DFT results

Crystal & Symmetry & System & Theory & Remark & Result \\
\hline
gaseous MoBr(CO)2⁻ & - & triplet, anion of: bromodicarbonylmolybdenum & ωB97X-D3(BJ) & - & Mo–Br distance 2.557 angstrom; distance from the molybdenum centre to a ligand carbon atom 1.908 angstrom; Br-Mo-C bond angle 144 °; bond angle ∠(C–Mo–C) 71 ° \\
a-Al2O3 (7.2 OH/nm²) & - & N atom (bonded to 2 H and C, and to Al of the surface) of intact adsorbed tBuNH2, surface coverage 0.90 nm⁻² & PBEsol ΔSCF on r2SCAN+rVV10 geometries & not checked against measurements; one small patch, and a learned potential made the glass; the surface is metastable, as it has a lower form & core-level N 1s binding-energy shift (relative to N bonded to 2 H and C in gaseous tBuNH2) 1.07 eV \\
non-crystalline InGaZnO4 formed by cooling at 270 kelvin per picosecond & - & O atom (bonded to 1 In and 2 Ga; 2.71 Å from the defect) at an O vacancy holding one H (charge +1; as H on metal; the missing O was bonded to 1 In, 1 Ga and 2 Zn; nearest metals Zn at 1.6 Å, In at 2.2 Å, Zn at 2.6 Å, Ga at 3.1 Å and In at 3.4 Å) & r2SCAN & such values missed their lab check; a learned potential made the glass; includes a lasting rearrangement of the glass & ¹⁷O quadrupole coupling constant (C_Q) 5.10 MHz; asymmetry parameter η of the electric field gradient tensor 0.89 \\
the gas-phase reaction TiCpCl3 → TiCpCl2 + Cl & - & - & PBE0-D3(BJ) & not checked against measurements & ΔH_298K of reaction 345.1 kJ/mol; entropy change on reaction at a temperature of 298 K and a pressure of 1 bar 135 J/(mol K) \\
a-SiO2 (4.1 OH/nm²) & - & full inhibitor layer of phenol (bound by phenol + OH* → C6H5O* + H2O), 1.45 nm² slab cell, inhibitor loading 4.1 molecules/nm² & rev-vdW-DF2//r2SCAN+rVV10 & r2SCAN+rVV10 missed its lab check on layers' densities and losses; one patch of a glass that a learned potential made; the slab has a lower form; this layer may not form & layer-averaged reaction energy per molecule -0.07 eV; reaction energy of putting back the most weakly held molecule 0.26 eV \\
symmetric (221)[1-10] tilt GB (Σ = 9) in CsCl-type NiAl decorated with N interstitials & - & boundary loaded with 4.06 solute atoms per nm² & PBEsol + Landauer transport & the same calculation in r2SCAN missed its lab check on pure metals' clean boundaries; a lower structure may exist; may not be converged & solute-induced increase in specific grain boundary resistance 0.48 fΩ m²; AR 1.54 fΩ m²; mean electron reflection probability 62.1 %; area-normalised Landauer conductance, G/A 0.4032 ×10¹⁵ S/m² \\
gaseous SnMeF & - & name: fluoro(methyl)tin & ωB97M-V//ωB97X-D3(BJ) & - & ΔE_relax (cation, neutral geometry → cation geometry) -0.25 eV; change in anion energy upon geometry optimization from the neutral structure -0.10 eV \\
gaseous cyclo[C(C(CH2)(CH3))CHCHC(CH3)CHCH] & - & 10 Pa mixed with 100 Pa of N2 & unimolecular rate theory on CCSD(T)//PBE0-D3(BJ) & the same calculation in ωB97M-V missed its lab check on main-group rates; faster routes may be missing; the program warned about an electronic state & log10 of the upper-bound overall first-order rate of one-step unimolecular decomposition in s⁻¹ at 100 °C -35.8; log10 of the upper-bound overall first-order rate of one-step unimolecular decomposition in s⁻¹ at 200 °C -24.7; log10 of the upper-bound overall first-order rate of one-step unimolecular decomposition in s⁻¹ at 300 °C -17.4; log10 of the upper-bound overall first-order rate of one-step unimolecular decomposition in s⁻¹ at 400 °C -12.3; lower bound on the temperature at which the total one-step unimolecular decomposition rate reaches 0.01 s⁻¹ 760 °C \\
a-InZnO (In:Zn = 1:5) & - & O atom (bonded to 4 Zn at 1.95 to 2.04 Å) (the higher in coupling of 2 such), defect-free, melt-quenched sample 1 & LAK on r2SCAN geometries & such values missed their lab check; a learned potential made the glass & ¹⁷O quadrupole coupling constant (C_Q) 2.57 MHz \\
the gas-phase ligand exchange TaI5 + Al(C2H5)3 → Ta(C2H5)I4 + Al(C2H5)2I & - & - & transition-state theory with Eckart tunneling on PW6B95-D3(BJ)//ωB97X-D3(BJ) & not checked against measurements; overstated, as the saddle lies below the reactants & base-10 logarithm of the limiting high-pressure rate constant k∞ in cm³ molecule⁻¹ s⁻¹ at 100 °C -10.2; base-10 logarithm of the limiting high-pressure rate constant k∞ in cm³ molecule⁻¹ s⁻¹ at 200 °C -11.5; base-10 logarithm of the limiting high-pressure rate constant k∞ in cm³ molecule⁻¹ s⁻¹ at 300 °C -12.3; base-10 logarithm of the limiting high-pressure rate constant k∞ in cm³ molecule⁻¹ s⁻¹ at 400 °C -12.9 \\
cleavage of HCl* to Cl* + H* on Mo(110) with a preadsorbed C adlayer of areal density 5.3 nm⁻² & - & surface cell area 1.12 nm² & harmonic transition-state theory on rev-vdW-DF2 & this method missed its lab check on clean surfaces' barriers; the surface itself rearranges; the layer rearranges into a lower form than its reference; the layer has a lower arrangement that the search missed; the saddle is mainly another motion than the bond's breaking & log10 of the reverse reaction rate per site in s⁻¹ at unit coverages and 300 °C -8.2 \\
AlCl3 adsorbed on bare Si(111), with adatoms and rest atoms (2×2) & - & coverage 0.65 per nm², intact & ωB97M-V//r2SCAN+rVV10 & the same calculation in r2SCAN+rVV10 missed its lab check & adsorption energy using one-half the total energy of free Al2Cl6 as the zero -1.41 eV \\
reaction Al(C2H5)2(Cp)* → Al(C2H5)2* + (Cp)* on Al-terminated γ-TiAl(110) & - & - & harmonic transition-state theory on rev-vdW-DF2 & this method missed its lab check on barriers; no saddle was found on the path; a reactant or product has no intact minimum; further bonds break past the saddle & lg(k_fwd/s⁻¹) at 200 °C 10.8; lg(k_fwd/s⁻¹) at 300 °C 11.3; lg(k_fwd/s⁻¹) at 400 °C 11.7; reactive sticking coefficient at 300 °C (log10) 0.0 \\
gas-phase dissociative electron attachment e⁻ + SbCl2(NHMe) → SbCl(NHMe) + Cl⁻ & - & - & ωB97M-V//ωB97X-D3(BJ) & not checked against measurements & reaction threshold energy from thermochemistry at 0 K -0.09 eV \\
CH2OH* dissociation to HCHO* + H* on the HfN(100) surface exposing both Hf and N & - & - & optB88-vdW//rev-vdW-DF2 & the same calculation in rev-vdW-DF2 missed its lab check; the program warned about an electronic state & forward barrier Ea,fwd, referenced to the adsorbed reactant 0.67 eV \\
the gas-phase dissociative electron attachment e⁻ + Ir(SiH3)(CO) → Ir(SiH3)⁻ + CO & - & - & PBE0-D3(BJ)//ωB97X-D3(BJ) & not checked against measurements & reaction threshold energy from thermochemistry at 0 K 0.81 eV \\
NiSi & Pnma & randomly distributed substitutional C on Si sites, concentration 6% on the silicon sublattice, 3.1 per 100 sites overall & PBEsol & - & typical dNN(C–C) 4.64 angstrom; typical interatomic distance from carbon to the closest silicon atom 2.78 angstrom; typical interatomic distance from carbon to the closest nickel atom 1.94 angstrom; typical dNN(Si–Si) 2.62 angstrom; typical interatomic distance from silicon to the closest nickel atom 2.27 angstrom; typical dNN(Ni–Ni) 2.62 angstrom \\
one Y atom on a perfect, vacancy-free 1H-NbS2 ML sheet (freestanding) & - & - & r2SCAN+rVV10 on rev-vdW-DF2 geometries & not checked against measurements; noisy, as this method makes the sheet falsely magnetic & out-of-plane migration barrier through the layer from the landing site 4.87 eV \\
gaseous SiH(OSiH3) & - & name: hydrido(siloxo)silicon & PBE0-D3(BJ)//ωB97X-D3(BJ) & not checked against measurements & vertical IP 8.85 eV; AIE 8.24 eV; vertical electron affinity 0.57 eV; EA_ad 0.84 eV; anion vertical electron detachment energy (VEDE) 1.06 eV \\
asymmetric 50.1° grain boundary (2 -3 0)/(-2 8 -7) (Σ39) in fluorite CoSi2 & - & - & PBEsol & not checked against measurements; a lower structure may exist & grain-boundary energy γGB 1.28 J/m^2 \\
gaseous PbMe2 & - & name: dimethyllead & binary-encounter-Bethe (BEB) theory on Hartree-Fock orbitals with an ωB97M-V threshold & not checked against measurements; too low, as an outer core shell is left out & total electron-impact ionization cross section Q_ion(50 eV) 10.8 Å²; total electron-impact ionization cross section Q_ion(70 eV) 10.9 Å²; total electron-impact ionization cross section Q_ion(100 eV) 10.1 Å²; total electron-impact ionization cross section Q_ion(200 eV) 7.58 Å²; total electron-impact ionization cross section Q_ion(500 eV) 4.24 Å²; total electron-impact ionization cross section Q_ion(1000 eV) 2.52 Å² \\
bare Co(0001) & - & ordered monolayer of the phosphonic acid C11H25O4P (R-PO(OH)2 → RPO3H* + ½ H2, R = 11-hydroxyundecyl), 3.17 molecules per nm², 1 per cell & BEEF-vdW on rev-vdW-DF2 geometries & not checked against measurements & reaction energy per molecule relative to the uncoated surface and gas-phase molecules (negative = favorable) -1.92 eV; work function Φ of the uncoated substrate 5.13 eV \\
B2 TiRh & Pm-3m & r2SCAN structure & r2SCAN with spin–orbit coupling + Boltzmann transport with a constant relaxation time & the same calculation in r2SCAN missed its lab check on Hall coefficients for a constant mean free path; the lattice has imaginary phonons at 295 K in one or more functionals & ordinary low-field Hall coefficient RH at 295 K (negative for electrons) -0.670 ×10⁻¹⁰ m³/C \\
Pb3AgZr5 & P63/mcm & r2SCAN lattice parameters and atomic positions & PBEsol + Boltzmann transport with a constant mean free path & not checked against measurements & transverse Lorentz-force magnetoresistance Δρ/ρ (mean over three axes, B × MFP = 100 T nm) 4.5 %; transverse Lorentz-force magnetoresistance Δρ/ρ (mean over three axes, B × MFP = 1000 T nm) 92 %; ordinary (orbital) longitudinal magnetoresistance averaged over three axes at a field–mean-free-path product of 100 T nm 2.4 %; ordinary (orbital) longitudinal magnetoresistance averaged over three axes at a field–mean-free-path product of 1000 T nm 38 % \\